{"compound": "amorphous SiO2 with 4.1×10¹⁴ OH/cm²", "system": "tetrakis(dimethylamido)titanium adsorbed on a full inhibitor layer of bis(dimethylamino)dimethylsilane (bound by SiMe2(NMe2)2 + H* → SiC4H12N* + C2H7N; 2.1 per nm²), 1.45 nm² supercell", "method": "HSE06-D3(BJ)//r2SCAN+rVV10", "remark": "not checked against measurements; one patch of a glass that a learned potential made; the slab has a lower form", "molecular ΔE_ads (negative for binding) [eV]": -0.77}
{"compound": "a-InGaZnO4 obtained at a quenching rate of 3 K ps⁻¹", "system": "O atom (neighbours Zn at 1.97 Å (which has 4 O), In at 2.08 Å (5 O), In at 2.17 Å (6 O)), sample 1, generated by quenching, no defect introduced, smeared by 1 eV, energy axis anchored to the peak position measured for ZnO", "method": "r2SCAN with half a core hole", "remark": "not checked against measurements; a learned potential made the glass", "oxygen K-edge photoabsorption cross section at peak 1 of 2 [Mb]": 1.15, "O K-edge XANES peak height (absolute cross section, 2nd of 2 peaks) [Mb]": 0.94}
{"compound": "Σ49 (9-14)[11-2] symmetric tilt grain boundary in bcc Mo", "method": "DFT (PBEsol)", "remark": "the same calculation in r2SCAN missed its lab check", "interfacial energy of the grain boundary [J m⁻²]": 2.277}
{"compound": "bare Ru(0001)", "system": "O atom (in CHO2; bonded to H and C) of reacted HCOOH (split into CHO2 (on Ru) and H (on Ru)), coverage 0.99 per nm²", "method": "r2SCAN+rVV10", "remark": "other products may be lower", "interatomic distance between bonded O and H atoms [Å]": 0.97, "interatomic distance between bonded O and C atoms [Å]": 1.33, "z coordinate relative to the highest non-hydrogen atom of the slab without adsorbate [Å]": 3.0}